TiSi [R-3m] by PBE → calculated bandgap 0.00 eV [lab value: TiSi (Pnma): band gap = 0 eV (metallic, no gap)]
CuAlTe2 [I-42d] by PET-OMAD-S (machine-learned potential) → cell volume per atom 27.0 Å³ per atom
Ga2NP [P3m1] by rev-vdW-DF2 → density of states within about 0.2 eV of the Fermi energy 0.088 states/eV per atom
NbN [Fm-3m] by MS2 (remark: doubtful) → density of states within about 0.2 eV of the Fermi energy 0.431 states/eV per atom
In2Sc3N5 [R-3m] by PBE → calculated bandgap 0.68 eV
TiTaN2 [P3m1] by SevenNet-l3i5 (machine-learned potential) → cell volume per atom 12.7 Å³ per atom
PtPdNi2Ge4 [Pm] by PBE → cell volume per atom 15.5 Å³ per atom
ordered Sn0.5Si0.5O2 [Cmmm] by PBEsol → CBM effective mass 0.27 m₀
Ti2TaWN4 [P3m1], biaxially strained by +3% in the (0001) plane by PBEsol → cell volume per atom 10.5 Å³ per atom
KLaTi2O6 [P4/mmm] by PBE → energy relative to the Amm2 ordering 20.68 meV/atom
LiZn3B [P6/mmm], at 9 gigapascals by PBE → lattice parameter a 5.064 Å, cell parameter along the c axis 5.627 Å, density ρ 5.686 g/cm3, nearest-neighbor distance averaged over all atoms 2.281 Å, smallest first-neighbour distance of lithium 2.813 Å, maximum first-shell bond length around lithium 2.981 Å
Ca3CdO4 [Cmmm], uniaxial strain ε = -1% along [100] by PET-OMAD-S (machine-learned potential) (remark: without LO-TO splitting) → highest-frequency Γ mode without LO–TO splitting 460 cm^-1